| Formula | Symmetry | Case | Method | Remark | Result |
|---|---|---|---|---|---|
| P63mc 4H-SiC with 1.56% substitution of Si by O (7.6×10²⁰ cm⁻³) | - | periodic array of neutral dopants, site beside 4 C (hexagonal), at the undoped r2SCAN lattice, site symmetry m, no spin-orbit coupling | HSE06 on r2SCAN geometries | not checked against measurements; another form is close in energy, and other methods may prefer it | fraction of the conduction band edge state on oxygen 0.4 %; energy of the minority-spin conduction band edge relative to the majority-spin edge 0.011 eV |
| amorphous oxide with a metal composition of In:Ga:Zn = 2:3:1 | - | O atom (bonded to 1 In and 2 Zn; 3.02 Å from the defect) at an O vacancy holding one H (charge -1; as H on metal; the missing O was bonded to 1 In, 1 Ga and 2 Zn; nearest metals Zn at 1.8 Å, Zn at 1.9 Å, Ga at 2.1 Å, In at 2.4 Å and In at 3.4 Å) | r2SCAN | not checked against measurements; a learned potential made the glass; metals trap two of the electrons, and in HSE06 such forms are almost never as stable as charge +1; without the cell's charged background, about 0.2 eV higher per unit of positive charge; with the core hole its sign may differ | initial-state O 1s core-level binding energy shift relative to the O average in the defect-free film -0.75 eV; initial-state O 1s core-level binding energy shift relative to the same atom in the defect-free structure -0.44 eV |
| thermal ALD of Ni on Ni(111) from Ni(tmeda)Cl2, then O2, then H2 | - | doses: 10 Pa for 2 s then 100 Pa for 10 s then 100 Pa for 10 s, with 5 s purges, tmeda: tetramethylethylenediamine | a mean-field microkinetic model on optB88-vdW//rev-vdW-DF2 (worse than guessing on published processes) | this model missed its lab check; the model has no sink for the precursor's carbon, so any that stays limits growth | onset temperature of the ALD window in a scan from 50 to 400 °C 150 °C |
| amorphous hydrogenated carbon (a-C:H) containing 36 at.% hydrogen (C96H54 model) | - | reaction C=C + HCl → C(Cl)-CH of one molecule with one C=C bond, at one 1.32 Å bond picked as typical, with the attacked C bonded to 3 C, and the double bond's other C to 3 C at angles of 116° and 126° to the bond | PBE0-D3(BJ) on r2SCAN+rVV10 geometries | not checked against measurements; the glass is a bond-switching model | pre-reactive complex energy relative to the separated reactants (free molecule and empty glass) -0.43 eV |
| RhAl | Pm-3m | Pd migration by the vacancy mechanism, on Rh's site, paired with a vacancy of Rh | r2SCAN | not checked against measurements; an upper bound; activation energies built on it missed their lab check | activation energy for migration in three dimensions 3.57 eV; highest saddle-point energy for solute jumps, relative to the most stable solute–vacancy pair 2.81 eV |
| (101)-oriented alpha-cristobalite SiO2 with 4.9 Q3 Si-OH surface sites per nm² | - | band of the O-H stretch of weakly hydrogen-bonded OH bonded to Si (one mode per cell) at the reacting site before the step Y-O-H* + HfCl4 → Y-O-HfCl3* + HCl (earlier: YCp3 binds at O-H and loses Cp as CpH, then H2O replaces the grafted group's Cp with OH, releasing CpH (twice)), 1.6 nm² cell | r2SCAN+rVV10 | one OH had gained or lost an atom beforehand, which the equation doesn't show | bond length averaged over the stretching bonds 0.969 Å; H-bond contact distance between H and O 2.28 Å |
| hydroxylated α-Al2O3(0001), with 15.3 bridging OH per nm² | - | reaction O-H* + Sb(NMe2)3 → O-Sb(NMe2)2* + HNMe2 (first ligand exchange), 1.37 nm² cell | transition-state theory on r2SCAN+rVV10 | this method missed its lab check on barriers | lg(k/s⁻¹), adsorbed state → TS, at 100 °C 2.1; lg(k/s⁻¹), adsorbed state → TS, at 200 °C 4.1; lg(k/s⁻¹), adsorbed state → TS, at 300 °C 5.4; lg(k/s⁻¹), adsorbed state → TS, at 400 °C 6.3 |
| In-Zn-O in the amorphous phase (In:Zn at. ratio 2:1) | - | O atom (bonded to 2 In and 1 Zn at 2.01 to 2.10 Å), defect-free, quenched sample 4 | r2SCAN with semicore states | such values missed their lab check; a learned potential made the glass | oxygen-17 quadrupolar coupling C_Q 5.15 MHz |